Calculated properties

zirconium monoboride (No. 63) was studied in MACE-MPA-0 (machine-learned potential), where its max. Γ phonon freq. (computed cell) equals 485.1 cm⁻¹. Within r²SCAN, Sc2Ru2Al (No. 71) (on the lattice of Sc2Co2Al) is found to have a lowest optical phonon frequency at Γ (imaginary shown as negative) of 105.8 cm⁻¹. Within PBEsol, anatase-type zirconium dioxide (at 4 GPa) is found to have a computed band gap of 3.93 eV. Experiment gives ZrO2 (phase not stated) at ambient pressure a band gap of 5.8 eV (indirect). Within PBEsol, ordered Na0.5Rb0.5BiTe2 (No. 5) is found to have an electron band mass of 0.34 mₑ. Within r2SCAN+SOC, FeCuN (No. 129) is found to have a net magnetic moment μ of 1.20 μ_B/atom. Within PBEsol, MgCd2Zn3S6 (Cm) (remark: without LO-TO splitting) is found to have a highest optical phonon frequency at Γ of 373 cm⁻¹. Pb5Si3 (No. 8) was studied in rev-vdW-DF2, where its ΔHf equals 0.49 eV atom⁻¹. Within PBEsol, Ti4Ni4In2BiSb (No. 82) (-1.5% biaxial strain in the (001) plane, other dimensions held) is found to have a lowest optical phonon frequency at Γ (imaginary shown as negative) of 93.16 cm⁻¹.